Simulation summary

[r2SCAN+rVV10 shifted to the HSE06 gap] rhombohedral RbK2AsBr6 in R3: long-wavelength limit of the optical refractive index n∞ = 1.91, electronic dielectric constant = 3.64, refractive index at 589 nm = 2.00, long-wavelength birefringence = 0.006, optical anisotropy Δn (589 nm) = 0.006, constringence = 13
[r2SCAN shifted to the HSE06 gap] KCoIO6 in P312: long-wavelength limit of the optical refractive index n∞ = 1.95, electronic dielectric constant = 3.81, refractive index at 589 nm = 2.03, long-wavelength birefringence = 0.219, optical anisotropy Δn (589 nm) = 0.266, constringence = 16
[r2SCAN shifted to the HSE06 gap] monoclinic Li3BaP2 in C2/m: long-wavelength limit of the optical refractive index n∞ = 2.76, electronic dielectric constant = 7.64, refractive index at 589 nm = 3.10, long-wavelength birefringence = 0.131, optical anisotropy Δn (589 nm) = 0.097, direct-transition absorption onset at α = 1 × 10⁴ cm⁻¹ = 1.70 eV
[r2SCAN+rVV10 shifted to the HSE06 gap] monoclinic YAgTeS in P21: long-wavelength limit of the optical refractive index n∞ = 2.90, electronic dielectric constant = 8.41, refractive index at 589 nm = 3.43, long-wavelength birefringence = 0.117, optical anisotropy Δn (589 nm) = 0.081, direct-transition absorption onset at α = 1 × 10⁴ cm⁻¹ = 2.00 eV
[r2SCAN shifted to the HSE06 gap] monoclinic ordered Ba0.5Sr1.5NH in Cm: long-wavelength limit of the optical refractive index n∞ = 2.26, electronic dielectric constant = 5.11, refractive index at 589 nm = 2.48, long-wavelength birefringence = 0.034, optical anisotropy Δn (589 nm) = 0.060, direct-transition absorption onset at α = 1 × 10⁴ cm⁻¹ = 2.59 eV
[r2SCAN shifted to the HSE06 gap] RaLuSi4N7 in P63mc: long-wavelength limit of the optical refractive index n∞ = 2.16, electronic dielectric constant = 4.67, refractive index at 589 nm = 2.20, long-wavelength birefringence = 0.007, optical anisotropy Δn (589 nm) = 0.008, constringence = 38
[r2SCAN+U+rVV10 shifted to the HSE06 gap] orthorhombic BaMnO2At in Cmcm: long-wavelength limit of the optical refractive index n∞ = 2.04, electronic dielectric constant = 4.17, refractive index at 589 nm = 2.11, long-wavelength birefringence = 0.114, optical anisotropy Δn (589 nm) = 0.126, constringence = 20
[r2SCAN+U shifted to the HSE06 gap] rhombohedral Rb2CrU3O12 in R-3m: long-wavelength limit of the optical refractive index n∞ = 2.13, electronic dielectric constant = 4.54, refractive index at 589 nm = 2.45, long-wavelength birefringence = 0.046, optical anisotropy Δn (589 nm) = 0.037, direct-transition absorption onset at α = 1 × 10⁴ cm⁻¹ = 2.17 eV
[r2SCAN+rVV10 shifted to the HSE06 gap] orthorhombic ordered ZnI1.5Br0.5 in Pmm2: long-wavelength limit of the optical refractive index n∞ = 2.06, electronic dielectric constant = 4.26, refractive index at 589 nm = 2.14, long-wavelength birefringence = 0.046, optical anisotropy Δn (589 nm) = 0.056, constringence = 20
[r2SCAN shifted to the HSE06 gap] Tl2PuO2F4 in C2/m: long-wavelength limit of the optical refractive index n∞ = 1.86, electronic dielectric constant = 3.47, refractive index at 589 nm = 1.90, long-wavelength birefringence = 0.194, optical anisotropy Δn (589 nm) = 0.198, constringence = 30
[r2SCAN+rVV10 shifted to the HSE06 gap] NaMgInCl6 in P-31c: long-wavelength limit of the optical refractive index n∞ = 1.74, electronic dielectric constant = 3.01, refractive index at 589 nm = 1.76, long-wavelength birefringence = 0.019, optical anisotropy Δn (589 nm) = 0.021, constringence = 41
[r2SCAN shifted to the HSE06 gap] monoclinic SrPd(SeO3)2 in C2/c: long-wavelength limit of the optical refractive index n∞ = 1.91, electronic dielectric constant = 3.64, refractive index at 589 nm = 1.95, long-wavelength birefringence = 0.212, optical anisotropy Δn (589 nm) = 0.239, constringence = 28
[r2SCAN shifted to the HSE06 gap] rhombohedral Nd4Ge3S12 in R3c: long-wavelength limit of the optical refractive index n∞ = 2.54, electronic dielectric constant = 6.45, refractive index at 589 nm = 2.69, long-wavelength birefringence = 0.011, optical anisotropy Δn (589 nm) = 0.010, constringence = 13
[r2SCAN shifted to the HSE06 gap] CaCuMg14O16 in Pmmm: long-wavelength limit of the optical refractive index n∞ = 1.71, electronic dielectric constant = 2.93, refractive index at 589 nm = 1.74, long-wavelength birefringence = 0.094, optical anisotropy Δn (589 nm) = 0.128, constringence = 31
[r2SCAN+rVV10 shifted to the HSE06 gap] C5H6N4O in P21/c: long-wavelength limit of the optical refractive index n∞ = 1.84, electronic dielectric constant = 3.38, refractive index at 589 nm = 1.91, long-wavelength birefringence = 0.458, optical anisotropy Δn (589 nm) = 0.531, constringence = 15
[r2SCAN+U shifted to the HSE06 gap] ZnMn2GeO6 in R3: long-wavelength limit of the optical refractive index n∞ = 2.44, electronic dielectric constant = 5.95, refractive index at 589 nm = 3.45, long-wavelength birefringence = 0.054, optical anisotropy Δn (589 nm) = 0.320, direct-transition absorption onset at α = 1 × 10⁴ cm⁻¹ = 1.99 eV
[r2SCAN shifted to the HSE06 gap] trigonal Rb3Li2PuF9 in P-3m1: long-wavelength limit of the optical refractive index n∞ = 1.47, electronic dielectric constant = 2.16, refractive index at 589 nm = 1.48, long-wavelength birefringence = 0.026, optical anisotropy Δn (589 nm) = 0.027, constringence = 87
[r2SCAN+rVV10 shifted to the HSE06 gap] rhombohedral FrRbBr2 in R-3m: long-wavelength limit of the optical refractive index n∞ = 1.63, electronic dielectric constant = 2.67, refractive index at 589 nm = 1.66, long-wavelength birefringence = 0.004, optical anisotropy Δn (589 nm) = 0.004, constringence = 37
[r2SCAN+rVV10 shifted to the HSE06 gap] tetragonal ordered Sr0.75Ca0.25HBr in P4mm: long-wavelength limit of the optical refractive index n∞ = 1.92, electronic dielectric constant = 3.69, refractive index at 589 nm = 1.96, long-wavelength birefringence = 0.002, optical anisotropy Δn (589 nm) = 0.006, constringence = 30
[r2SCAN shifted to the HSE06 gap] BaSrH2F6 in C2/c: long-wavelength limit of the optical refractive index n∞ = 1.48, electronic dielectric constant = 2.20, refractive index at 589 nm = 1.49, long-wavelength birefringence = 0.028, optical anisotropy Δn (589 nm) = 0.028, constringence = 100
[r2SCAN shifted to the HSE06 gap] Tl4CaPu3O12 in Im-3m: long-wavelength limit of the optical refractive index n∞ = 2.52, electronic dielectric constant = 6.38, refractive index at 589 nm = 3.61, direct-transition absorption onset at α = 1 × 10⁴ cm⁻¹ = 2.08 eV, theoretical absorption edge offset above Eg = 0.11 eV, direct-transition absorption onset at α = 10 × 10⁴ cm⁻¹ = 2.11 eV
[r2SCAN+rVV10 shifted to the HSE06 gap] C12H10Cl2HgN4O2 in P2/c: long-wavelength limit of the optical refractive index n∞ = 1.84, electronic dielectric constant = 3.38, refractive index at 589 nm = 1.89, long-wavelength birefringence = 0.349, optical anisotropy Δn (589 nm) = 0.406, constringence = 19
[r2SCAN+rVV10 shifted to the HSE06 gap] In2Te5(II): long-wavelength limit of the optical refractive index n∞ = 3.51, electronic dielectric constant = 12.3, refractive index at 589 nm = 5.13, long-wavelength birefringence = 0.693, optical anisotropy Δn (589 nm) = 2.282, direct-transition absorption onset at α = 1 × 10⁴ cm⁻¹ = 1.67 eV
[r2SCAN+rVV10 shifted to the HSE06 gap] trigonal LiSrScCl6 in P-31c: long-wavelength limit of the optical refractive index n∞ = 1.74, electronic dielectric constant = 3.02, refractive index at 589 nm = 1.77, long-wavelength birefringence = 0.005, optical anisotropy Δn (589 nm) = 0.005, constringence = 37